PBE0 gives RbLuZnF6 (space group #74) a theoretical band gap of 7.36 eV. DD-r2SCANH with spin-orbit coupling predicts that CsBaBi (space group #62) has a theoretical band gap of 1.43 eV. HSE06+D3 predicts that AlSbTe3 (space group #160) has a theoretical band gap of 0.83 eV. GW (G₀W₀@r2SCAN) gives SmPN2 (space group #59) (remark: 4f levels left out) a theoretical band gap of 2.24 eV. r2SCAN0 predicts that Y2W3O12 (space group #2) has a theoretical band gap of 6.86 eV. HSE predicts that Si3C4 (space group #33) has a theoretical band gap of 1.35 eV. SCAN predicts that BaSr4Ti8Sn3O24 (space group #25) has a theoretical band gap of 1.78 eV. HSEsol predicts that Cu2Hg3Ga2S2Cl6 (space group #15) has a theoretical band gap of 2.53 eV. r2SCANh gives Ga2Se5 (space group P21212) a theoretical band gap of 1.87 eV. r²SCAN predicts that Co2NiInSn2 (space group #65) has a theoretical band gap of 0.00 eV. HSE predicts that arsenopyrite-type FeAsSe has a theoretical band gap of 1.14 eV. Experimentally, it has a band gap of 0.6 eV (arsenopyrite type, ceramic, thermal gap, from data at 600-900 K, resistivity versus temperature). HSE gives SrBe2Si2O7 (space group #31) a theoretical band gap of 7.36 eV.